MnFeCo3Ni3 (P4mm) / PET-OMat-S (machine-learned potential) / softest optical mode frequency at q = 0 (negative if unstable): 148.1 cm⁻¹
TaIrCoNi (No. 47) / GGA-PBEsol / softest optical mode frequency at q = 0 (negative if unstable): 126.7 cm⁻¹
Cd2HgS2Se (No. 156) / PET-MAD-S 1.6 (machine-learned potential) / softest optical mode frequency at q = 0 (negative if unstable): 19.18 cm⁻¹
LiScCoH5 (No. 129), +3% (001) biaxial strain / GGA-PBE (remark: doubtful) / softest optical mode frequency at q = 0 (negative if unstable): 75.28 cm⁻¹